Simulation summary

monoclinic CaSnO2F2 (P21/c) was studied in r²SCAN+rVV10, where its bulk elastic modulus equals 118 GPa.
Ni2PdO6 (P-31m) was studied in r²SCAN+rVV10, where its bulk elastic modulus equals 83 GPa.
cubic Li2MgGe (F-43m) was studied in DFT-r2SCAN, where its bulk elastic modulus equals 45 GPa.
rhombohedral magnesium nitride chloride (R-3m) was studied in DFT-r2SCAN, where its bulk elastic modulus equals 89 GPa.
Within DFT-PBE, trigonal CeTiS2 (P-3m1) is found to have a bulk elastic modulus of 89 GPa.
LaCu2Sn2 (P4/nmm) was studied in DFT-r2SCAN, where its bulk elastic modulus equals 83 GPa.
tetragonal Fe3Ni3Ge2 (P-4m2) was studied in DFT-r2SCAN, where its bulk elastic modulus equals 185 GPa.
Within r²SCAN+rVV10, BrF3 (Cmc21) is found to have a bulk elastic modulus of 19 GPa.
orthorhombic CaSi2CN2 (Cmc21) was studied in DFT-r2SCAN, where its bulk elastic modulus equals 199 GPa.
Within r²SCAN+rVV10, RbHg2Br5 (P21/m) is found to have a bulk elastic modulus of 16 GPa.
Within DFT-r2SCAN, EuRe4B4 (P42212) is found to have a bulk elastic modulus of 258 GPa.
Within DFT-r2SCAN, YCuS2 (P21/c) is found to have a bulk elastic modulus of 87 GPa.